{"formula": "SrCaPbTiO6", "sg": "I-4, no. 82", "xc": "MACE-MPA-0 (machine-learned potential)", "formation enthalpy [eV per atom]": -2.54}
{"formula": "PtCu2", "sg": "I4/mmm, no. 139", "xc": "DFT-PBE", "remark": "doubtful: it includes the strain energy of another functional's geometry", "formation enthalpy [eV per atom]": -0.09}
{"formula": "NiCu", "sg": "P4/nmm", "xc": "DFT-PBEsol", "formation enthalpy [eV per atom]": 0.01}
{"formula": "ScV2N2Br", "sg": "P-6m2, no. 187", "xc": "SCAN", "formation enthalpy [eV per atom]": -1.06}
{"formula": "Na4AuBiS4", "sg": "C2/m, no. 12", "xc": "PET-MAD-S 1.6 (machine-learned potential)", "formation enthalpy [eV per atom]": -0.81}
{"formula": "MnCoPtPd", "sg": "Pmmm, no. 47", "xc": "DFT-PBE", "remark": "doubtful: it includes the strain energy of another functional's geometry", "formation enthalpy [eV per atom]": -0.10}
{"formula": "Nb3Ga2", "sg": "P4/mbm, no. 127", "xc": "PW91", "remark": "doubtful: it includes the strain energy of another functional's geometry", "formation enthalpy [eV per atom]": -0.32}
{"formula": "VFeSi", "sg": "Pnma, no. 62", "xc": "DFT-PBE", "formation enthalpy [eV per atom]": -0.48}
{"formula": "VCuI2H", "sg": "P2/m, no. 10", "xc": "DFT (LDA)", "remark": "doubtful: it includes the strain energy of another functional's geometry", "formation enthalpy [eV per atom]": 0.00}
{"formula": "CoNiSi4", "sg": "P4/nmm, no. 129", "xc": "MACE-MPA-0 (machine-learned potential)", "formation enthalpy [eV per atom]": -0.43}
{"formula": "rutile titanium(IV) oxide", "sg": "P42/mnm, no. 136", "xc": "DFT-r2SCAN", "remark": "doubtful: it includes the strain energy of another functional's geometry", "formation enthalpy [eV per atom]": -3.36, "experiment": "formation enthalpy -912 kJ/mol (rutile, 298 K)"}
{"formula": "ReSeTe", "sg": "P-6m2, no. 187", "xc": "r2SCAN+rVV10", "remark": "doubtful: it includes the strain energy of another functional's geometry", "formation enthalpy [eV per atom]": 0.05}
{"formula": "Ti6CN5", "sg": "C2/m", "xc": "DFT-PBEsol", "formation enthalpy [eV per atom]": -1.81}
{"formula": "CsMnTiF7", "sg": "Cmcm, no. 63", "xc": "PBE+U", "formation enthalpy [eV per atom]": -3.39}
{"formula": "Sr2TiFeO6", "sg": "Fm-3m, no. 225", "xc": "AM05", "remark": "doubtful: it includes the strain energy of another functional's geometry", "formation enthalpy [eV per atom]": -2.55}
{"formula": "CdZnIn4O8", "sg": "F-43m, no. 216", "xc": "DFT-PBEsol", "formation enthalpy [eV per atom]": -1.55}
{"formula": "Pd3Ni3GeSi2", "sg": "Pm, no. 6", "xc": "DFT (LDA)", "remark": "doubtful: it includes the strain energy of another functional's geometry", "formation enthalpy [eV per atom]": -0.59}
{"formula": "Ca3Cr4Ga4", "sg": "I-43m, no. 217", "xc": "DFT-PBE", "formation enthalpy [eV per atom]": 0.01}
{"formula": "Co3In2Te2", "sg": "R-3m, no. 166", "case": "ferromagnetic configuration", "xc": "DFT-PBE", "remark": "doubtful: it includes the strain energy of another functional's geometry", "formation enthalpy [eV per atom]": 0.06}
{"formula": "TiVGa5", "sg": "Pmc21", "xc": "DFT-r2SCAN", "formation enthalpy [eV per atom]": -0.34}
{"formula": "SrPbCl4", "sg": "R-3m, no. 166", "xc": "PET-MAD-S 1.6 (machine-learned potential)", "formation enthalpy [eV per atom]": -2.14}
{"formula": "LiBH8O7", "sg": "P-1", "xc": "MACE-MPA-0+D3(BJ) (machine-learned potential)", "formation enthalpy [eV per atom]": -1.44}
{"formula": "InCuSn", "sg": "I4/mmm, no. 139", "xc": "PBEsol+D3(BJ)", "formation enthalpy [eV per atom]": 0.03}
{"formula": "W6ZnSiSe6", "sg": "P-6, no. 174", "xc": "PET-OMAD-S (machine-learned potential)", "formation enthalpy [eV per atom]": -0.06}